Simulation summary

[HISS] nitrogen interstitial near the heterointerface of an amorphous HfO2 film on amorphous In3GaZn2O8, 0.6 Å into the amorphous In3GaZn2O8 from interface 2, bonded to 2 O at charge +3, bonded to 2 Hf + 1 In + 1 O at charge -1 (remark: one site in one model; shallow levels aren't counted; includes a wider rearrangement of the stack; a more oxidized form may be more stable): stable charge state q at EF = EV (amorphous In3GaZn2O8) = 3 e, q(EF = E_CBM), a-In3GaZn2O8 = -1 e
[HSE06 hybrid DFT] Zn substituting for Al near the a-Al2O3/a-In3GaZn2O8 interface, 2.3 Å from interface 2 in a-Al2O3, coordinated by 4 O (remark: one site in one model; shallow levels aren't counted): stable charge state q at EF = EV (amorphous In3GaZn2O8) = 0.00 e, q(EF = E_CBM), a-In3GaZn2O8 = -1 e